Computed values

Task: estimate the LDA result for Y2Tl2Te3S (space group #8) (remark: doubtful: it includes the strain energy of another functional's geometry).
Answer: energy of mixing from YTlTe2 and YTlS2 in the R-3m structure 12.24 meV/atom

Q: What does MACE-MPA-0+D3(BJ) (machine-learned potential) give for half-Heusler ZrRhBi ((001) biaxial strain, ε = +2%)?
A: The energy relative to the unstrained cell is 11.85 meV/atom and the mean in-plane stress, positive in tension is 4.313 GPa.

Q: What does PBEsol give for BaSrPt2Ge6 (space group #38)?
A: The bulk modulus is 88 GPa.

Task: estimate the TASK result for Ti2CuPd5 (space group I4/mmm).
Answer: magnetic moment 0.2 μB/atom